Computed values

With DFT (PBEsol), we obtain for BiMn₂Na₃O₆ [No. 5] (+2.25% biaxial (001) strain at constant perpendicular cell length) an electron effective mass m* of 1.44 m0.
Calculations on CoFeSc₂ [No. 123] with rMS-RPBEl (remark: doubtful: it includes the strain energy of another functional's geometry) yield a formation enthalpy of -0.11 eV per atom.
Calculations on CuFeSb [No. 129] with DFT (PBEsol) yield a mean atomic volume of 15.3 Å³/atom.
Calculations on MnSbTi [No. 129] (shear strain of +1.12% between the [001] and [100] directions) with SevenNet-l3i5 (machine-learned potential) yield a strain energy E_s of 0.065 meV atom⁻¹ and a σ_shear of 0.108 GPa.
Calculations on IrTa [No. 221] with vdW-DF3-opt1 yield a near-Fermi-level density of states (DOS, window half-width ≈ 0.2 eV) of 1.331 states/eV per atom and an average Fermi velocity of 4.849 10⁵ m/s.
Calculations on Bi2TeO6 [Cmce] (at 3 GPa) with DD-r2SCANH yield a calculated direct gap E_g,dir of 3.307 eV and a median energy of optical excitations of 8.862 eV.
Calculations on MnPd [No. 123] (biaxial ε_∥ = +3%, (001) plane) with PBEsol+SOC (remark: not the ground state; doubtful: the k-mesh, or the interpolation on it, may be too coarse) yield a near-Fermi-level density of states (DOS, window half-width ≈ 0.2 eV) of 0.513 states/eV per atom.
With WC, we obtain for beta-AgBiSe₂ (P = 3 GPa) an onset energy of strong light absorption (abs. coeff. 10/μm) of 1.266 eV, a reflectivity at 589 nm of 66.41 %, an index of refraction at 589 nm of 6.194, a k at 589 nm of 4.692, an index of refraction at 193 nm of 1.121 and a k at 193 nm of 1.459.
With Stillinger-Weber (force field), we obtain for Cd₅HgSSe₅ [No. 146] a c44 of 28.02 GPa, a Poisson's ratio (Hill) of 0.265, a longitudinal wave speed c_L in a polycrystal of 3.964 km s⁻¹, a transverse wave speed c_T in a polycrystalline solid of 2.242 km s⁻¹ and a θ_D from elastic constants of 246.7 K.
With SevenNet-0 (machine-learned potential), we obtain for CoSi₂Zr₂ [No. 12] a mean atomic volume of 16.1 Å³/atom.
Calculations on C₂H₄N₄ [No. 14] with DFT-LDA yield an electron effective mass m* of 1.07 m0.
With DFT-LDA, we obtain for CoInSc₂ [No. 123] (remark: doubtful) a formation enthalpy of -0.49 eV per atom.